Simulation summary

[HSE06] InGaZnO4 (P2/m), N on O's site next to N on O's site, Ga and Zn ordered in rows, charge +2, spin 1, on the O site with 2 Ga and 2 Zn at a mean 1.99 Å and the O site with 3 In and 1 Zn at a mean 2.12 Å, about C1 symmetry, nucleus: Zn with 3 O at 1.96 to 2.00 Å and 1 N at 2.08 Å, 2.83 Å from the atom with the most spin (remark: the ground state is unsure; the isotropic part lacks core polarization): ⁶⁷Zn Fermi contact parameter a = 28.8 MHz, ⁶⁷Zn anisotropic hyperfine constant b (A∥ = a + 2b) = 2.57 MHz
[r2SCAN+rVV10] bare InAs(110), Cl atom (in Cl3Ti; bonded to Ti; one of 3 alike) of the adsorbed product of the step TiCl4 → TiCl3* + Cl*, coverage 0.64 per nm² (remark: the product may have lower forms): interatomic distance between bonded Cl and Ti atoms = 2.22 Å, height relative to the topmost heavy atom of the surface before adsorption = 1.4 Å
[TASK] N_C–H complex near the interface between SiO2 and the polar faces of 4H-SiC, 3.9 Å into the 4H-SiC from its (0001) silicon-face interface with SiO2 (interface 1) (remark: one site in one model; the passivant doesn't stay bonded at the defect; its depth differs with its charge; the same calculation in HSE06 missed its lab check): ε(+2/0) − E_VBM, 4H-SiC = 0.82 eV
[transition-state theory on HSE06-D3(BJ)//r2SCAN+rVV10] OH-terminated α-cristobalite SiO2(101) with 4.9 OH nm⁻² as single silanols, reaction O-H* + AsCl3 → O-AsCl2* + HCl (first ligand exchange), slab area 1.63 nm² per cell (remark: r2SCAN+rVV10 missed its lab check on barriers): log10 of the reaction rate per free site (s⁻¹) from the gas phase at 1 Torr and 100 °C = -5.0, log10 of the reaction rate per free site (s⁻¹) from the gas phase at 1 Torr and 200 °C = -3.9, log10 of the reaction rate per free site (s⁻¹) from the gas phase at 1 Torr and 300 °C = -3.2, log10 of the reaction rate per free site (s⁻¹) from the gas phase at 1 Torr and 400 °C = -2.6, base-10 log of the elementary-step rate constant, in s⁻¹, from the adsorbed initial state at 100 °C = -1.4, base-10 log of the elementary-step rate constant, in s⁻¹, from the adsorbed initial state at 200 °C = 1.4
[RPBE//r2SCAN+rVV10] LiF(100) slab, ligand transfer F* + ZrCl4 → Cl* + ZrFCl3, which hands Cl to a top Li atom (originally bonded to 5 F), 1.18 nm^2 surface supercell (remark: r2SCAN+rVV10 missed its lab check on barriers; a more strongly bound state lies off this path; no saddle was found): Ea,overall (largest rise from any state to a later one, incl. desorption) = 0.21 eV
[LAK on r2SCAN geometries] Sn-doped AlN (P63mc, 2.78% of Al sites substituted, 1.3×10²¹ cm⁻³), non-SOC calculation, ordered array of neutral impurities, host at its undoped r2SCAN lattice constants (remark: not checked against measurements): theoretical mean energy of the minority-spin in-gap impurity band above the valence band maximum = 4.99 eV, theoretical onset of the impurity band in the gap (minority spin, VBM set to zero) = 4.69 eV, theoretical energy from the top of the valence band to the top of the minority-spin impurity band within the bandgap = 5.10 eV, fractional occupancy of the in-gap impurity band in the minority-spin channel = 0.0 %, in-gap IB weight on Sn (minority spin, ↓) = 31 %, weight on the first coordination shell of Sn of the minority-spin impurity band (IB) within the bandgap = 49 %
[rev-vdW-DF2 on r2SCAN+rVV10 geometries] amorphous GeS2, one N2 molecule, at one cell's lowest site, centred 3.03 Å from the nearest atom of the undisturbed glass, closest contact N to S 3.17 Å (remark: not checked against measurements; a learned potential made the glass): solution energy E_sol (gas-phase reference, negative = bound) = -0.06 eV
[ωB97X-D3(BJ)] Pt(CH3)2(CO)2 + HI → Pt(CH3)I(CO)2 + CH4 protolysis transition state in the gas phase, S = 0 pathway: length of the forming H–C bond = 1.46 Å, Mayer bond order of the forming H-C bond = 0.29
[ωB97M-V/SMD//B3LYP-D4] intermediate in the aqueous cleavage of the B-O bond of B(OH)2-OSi(OH)3 (a cluster model of borosilicate glass) by HF2⁻, no further explicit waters, etchant at 1 mol/L, associative path; at this point: adduct: bond order (Wiberg) of the B–O linkage to the departing fragment = 0.80, central B atomic charge (IAO) = 0.96 e, q_IAO(leaving O) = -0.92 e, Wiberg bond index of the newly formed B–F bond = 0.70
[LAK on r2SCAN geometries] amorphous In2O3, In atom (bonded to 6 O; 3.49 Å from the defect) at an O vacancy holding two H (charge 0; as two H on metals; the missing O was bonded to 3 In; nearest metals In at 2.2 Å, In at 2.3 Å, In at 2.4 Å, In at 3.2 Å and In at 3.2 Å) (remark: such values missed their lab check, which had only other elements; a learned potential made the glass): ¹¹⁵In nuclear quadrupole coupling constant (C_Q) = 91 MHz
[harmonic transition-state theory on optB88-vdW//rev-vdW-DF2] elementary step Al(C2H5)2Br* → Al(C2H5)2* + Br* on D0₂₃-type ZrAl3(110) with Al termination (remark: the same calculation in rev-vdW-DF2 missed its lab check on barriers; a reactant or product has no intact minimum): log10 of the forward rate constant in s⁻¹ at 200 °C = 11.4, log10 of the forward rate constant in s⁻¹ at 300 °C = 11.5, log10 of the forward rate constant in s⁻¹ at 400 °C = 11.6, log10 of the reactive sticking coefficient at 300 °C = 0.0
[HSE06] cuprite Cu2O, Zn at the Cu position, net magnetization 0 μB (q = +1), 1 μB (q = 0) (remark: such energies were too low in their lab check): vertical emission energy for radiative electron capture at charge state +1 = 0.39 eV, vertical absorption energy for exciting an electron from the defect at charge 0 to the conduction band = 1.02 eV, Eem for hole capture at q = 0 (vertical, if radiative) = 1.01 eV, vertical valence-band-to-defect transition energy, initial charge +1 = 1.64 eV